Calculated properties

* Zn3TaO3F5 (Pmm2, orthorhombic): DFT-HSE06 calculated least direct gap 5.18 eV
* Rb3Ag3P2 (R-3m): DFT-HSE06 calculated least direct gap 2.10 eV, density 4.51 g/cm³, energy above competing phases -65 meV/atom
* PbPdF4 (I4/mcm): DFT-HSE06 calculated least direct gap 3.38 eV
* ilmenite-type CuVO3 (R-3, rhombohedral): DFT-HSE06 calculated least direct gap 1.46 eV
* BaAlSiH (P3m1, trigonal): DFT-HSE06 calculated least direct gap 1.63 eV
* Hg3Te2Br2 (I213): DFT-HSE06 calculated least direct gap 2.66 eV, calculated band gap with spin-orbit coupling 2.47 eV [measured: band gap 2.7 eV (cubic)]
* RbBiF6 (R-3): DFT-HSE06 calculated least direct gap 5.57 eV, density 4.61 g/cm³
* NaPbBiTe3 (Imm2, orthorhombic): DFT-HSE06 calculated least direct gap 0.40 eV
* RbInH2 (Cmcm, orthorhombic): DFT-HSE06 calculated least direct gap 1.53 eV
* Ag2HgSI2 (Cmc21, orthorhombic): DFT-HSE06 calculated least direct gap 2.38 eV
* LiMn2CuP2 (P-4m2, tetragonal): DFT-HSE06 calculated least direct gap 1.75 eV, density 4.19 g/cm³
* LiBePO4 (Pc, monoclinic): DFT-HSE06 calculated least direct gap 8.48 eV
* Mn5Se2S3 (R3m, rhombohedral): DFT-HSE06 calculated least direct gap 3.09 eV, density 3.73 g/cm³
* BaNi2F6 (P4/mmm, tetragonal): r2SCAN+U calculated least direct gap 5.06 eV
* NiCo2TeO6 (R3): r2SCAN+U calculated least direct gap 2.19 eV
* La3Lu5O12 (Pm, monoclinic): DFT-HSE06 calculated least direct gap 6.21 eV
* Zr2BrCl3 (R3m, rhombohedral): HSEsol calculated least direct gap 1.40 eV, density 4.39 g/cm³, energy above competing phases 1 meV/atom
* BaAc2Si2O8 (R-3m): DFT-HSE06 calculated least direct gap 5.92 eV
* Ba2YF7 (P21, monoclinic): DFT-r2SCAN calculated least direct gap 7.39 eV
* K2LiAl3F12 (R-3m, rhombohedral): DFT-HSE06 calculated least direct gap 9.18 eV
* P2Br3Cl4 (R3, rhombohedral): r2SCAN+D4 calculated least direct gap 2.39 eV
* Lu2BiOF7 (P1): DFT-HSE06 calculated least direct gap 6.44 eV, density 7.97 g/cm³, energy above competing phases 50 meV/atom
* NaBeF3 (P21/c): DFT-HSE06 calculated least direct gap 9.66 eV
* CaCd4O5 (I4/m, tetragonal): DFT-HSE06 calculated least direct gap 2.59 eV
* La2NiTcO6 (P21/c, monoclinic): r2SCAN+U calculated least direct gap 1.70 eV
* FeP2O6 (C2/c, monoclinic): r2SCAN+U calculated least direct gap 3.28 eV
* Ba2YOsO6 (Fm-3m, cubic): DFT-PBE calculated least direct gap 0.35 eV
* CsNbF6 (Fm-3m): DFT-HSE06 calculated least direct gap 7.79 eV
* La2AlO3N (Cmcm, orthorhombic), ISPIN = 1: r2SCANh calculated least direct gap 2.00 eV, density 6.72 g/cm³
* ferroelectric α-K2ZnBr4 (P21, monoclinic): HSEsol calculated least direct gap 4.94 eV, density 3.20 g/cm³, energy above competing phases 13 meV/atom
* FeIrF6 (R-3, rhombohedral): DFT-r2SCAN calculated least direct gap 0.95 eV
* CrAs2O7 (P-1, triclinic): r2SCAN+U calculated least direct gap 0.73 eV